{"compound": "gas-phase reaction Ca(OtBu)2 → Ca(OtBu) + OtBu", "method": "ωB97M-V//PBE0-D3(BJ)", "remark": "not checked against measurements", "bond dissociation enthalpy (BDE) at 298 K [kJ/mol]": 410.0, "Gibbs free energy change of the reaction at 298 K and 1 bar [kJ/mol]": 364, "Gibbs free energy change of the reaction at 500 K and 1 bar [kJ/mol]": 330, "Gibbs free energy change of the reaction at 700 K and 1 bar [kJ/mol]": 295}
{"compound": "AlCl2F* → AlCl2* + F* on Al/Ni-terminated NiAl(110)", "method": "r2SCAN+rVV10//rev-vdW-DF2", "remark": "the same calculation in rev-vdW-DF2 missed its lab check", "activation barrier relative to the adsorbed reactant [eV]": 0.75, "transition-state energy referenced to the vapor-phase reactant [eV]": -1.24}
{"compound": "Cl transfer from adsorbed cyclo[CH(SiCl2)CHCHCHCH] to the Si-terminated RhSi(011) surface (MnP type, indexed with b < a < c) to form adsorbed cyclo[CH(SiCl)CHCHCHCH]", "method": "RPBE//rev-vdW-DF2", "activation barrier relative to the adsorbed reactant [eV]": 0.31}
{"compound": "peroxide state of self-trapped holes (charge +2) in amorphous In-Ga oxide with cation ratio In:Ga = 1:2", "system": "charge +2, as a peroxide ion, with O bonded to Ga at 1.91 Å, In at 2.36 Å, and O bonded to Ga at 1.91 Å, Ga at 2.11 Å", "method": "r²SCAN", "remark": "a learned potential made the glass", "O–O bond length [Å]": 1.463, "wavenumber of the highest harmonic normal mode of the defect in a frozen host [cm-1]": 913, "avg. Bader charge per atom of that O [e]": -0.70}
{"compound": "removal of one fluorine atom from an isolated MoO2F2 molecule to leave MoO2F", "method": "r2SCAN-D4//ωB97X-D3(BJ)", "remark": "not checked against measurements", "dissociation energy at 0 K [eV]": 5.80}
{"compound": "amorphous In-Zn-O with In:Zn = 1:5", "system": "Zn atom (bonded to 4 O; 3.55 Å from the defect) at interstitial H (charge -1; as H on metal; nearest metals Zn at 1.7 Å, Zn at 1.7 Å, In at 2.7 Å, In at 3.0 Å and Zn at 3.0 Å)", "method": "HSE06 on r2SCAN geometries", "remark": "such values missed their lab check; a learned potential made the glass; usually not the lowest form at this charge; the sign means little, as η is near 1", "C_Q(⁶⁷Zn) [MHz]": -19.2}
{"compound": "amorphous InGaZnO4", "system": "O atom (bonded to 2 In, 1 Ga and 1 Zn; 2.79 Å from the defect) at an O vacancy holding one H (charge +1; as H on metal; the missing O was bonded to 2 Ga and 1 Zn; nearest metals Ga at 1.8 Å, Zn at 2.0 Å, Ga at 2.8 Å, Zn at 3.2 Å and In at 3.3 Å)", "method": "LAK on r2SCAN geometries", "remark": "such values missed their lab check; a learned potential made the glass", "oxygen-17 quadrupolar coupling C_Q [MHz]": 2.28}
{"compound": "β-Si3N4", "space_group": "P63/m", "system": "interstitial oxygen, charge +1, spin 1/2, about C1 symmetry, nucleus: N with 3 Si at 1.70 to 1.75 Å, 3.29 Å from the atom with the most spin", "method": "HSE", "isotropic ¹⁴N hfcc [MHz]": 4.30, "¹⁴N anisotropic hyperfine constant b (A∥ = a + 2b) [MHz]": 1.13, "C_Q(¹⁴N) [MHz]": -2.24, "asymmetry of the EFG tensor": 0.27, "integrated spin magnetization in the atom's Voronoi volume [electrons]": 0.018, "s-projected spin magnetization within the atom's PAW sphere [electrons]": 0.002}
{"compound": "LaAl2Ge2", "space_group": "P-3m1", "system": "geometry optimized at the r²SCAN level", "method": "GGA-PBEsol", "ρ₀λ product along a (constant mean free path approximation) [×10⁻¹⁶ Ω m²]": 13.3, "c-axis ρ₀λ figure of merit in the constant-mean-free-path approximation [×10⁻¹⁶ Ω m²]": 58.1, "resistivity-mean free path product ρλ in the constant-λ approximation (from the orientationally averaged conductivity) [×10⁻¹⁶ Ω m²]": 17.9}
{"compound": "a 6-layer stack of WSe2 in AbA BcB CaC AbA BcB CaC stacking", "system": "sites lettered from the bottom, anions in capitals", "method": "DFT-LDA", "remark": "not checked against measurements; the LDA lacks long-range dispersion", "E_b per interface [meV/Å^2]": 12.45}
{"compound": "amorphous SiO2 with 4.1 OH per nm²", "system": "surface O atom (bonded to Si, and to Al of the adsorbate; 2.2 Å below the adsorbate-free surface's top heavy atom) beside reacted AlHMe2 (split into C2H6Al (on O) and H (on Si)), coverage 0.69 per nm²", "method": "r2SCAN ΔSCF on r2SCAN+rVV10 geometries", "remark": "its lab check passed, but had no case like this; one small patch, and a learned potential made the glass; the surface is metastable, as it has a lower form; other products may be lower", "O 1s XPS binding energy referred to the vacuum level of the surface before adsorption and calibrated to a single measured peak [eV]": 536.81, "O 1s BE shift from the substrate signal [eV]": -1.39, "initial-state contribution to the substrate-referenced oxygen 1s binding-energy shift [eV]": -1.10, "final-state term of ΔE_B(O 1s) relative to the substrate peak [eV]": -0.29}
{"compound": "reaction Pt(CH2)(CH3)2(Cp)* → Pt(CH3)2(Cp)* + CH2* on Si-terminated PtSi(011) (axes b < a < c)", "method": "harmonic transition-state theory on rev-vdW-DF2", "remark": "this method missed its lab check on barriers", "log₁₀ of the forward rate constant k_f (s⁻¹) at 200 °C": 2.1, "log₁₀ of the forward rate constant k_f (s⁻¹) at 300 °C": 4.1, "log₁₀ of the forward rate constant k_f (s⁻¹) at 400 °C": 5.5, "log10 of the reverse reaction rate per site in s⁻¹ at unit coverages and 300 °C": 5.2}